DFT results

With r2SCAN, we obtain for a substitutional molybdenum atom (Mo_Ge) in Ge (germanium) (charge state 0, 2 unpaired spins) a distance between Mo and its 4 nearest Ge neighbours of 2.49 Å and a radial force constant kr between Mo and each of its 4 nearest Ge neighbours of 8.8 eV/Å².